BiGaSeO6 [P312], on the lattice of BiGaTeO6 by RS-DDH -> calculated smallest direct gap 3.173 eV
ordered ScIn0.5Ga0.5O3 [P-3m1, #164], uniaxially strained by -2% along [0001] by SG4 -> calculated smallest direct gap 2.110 eV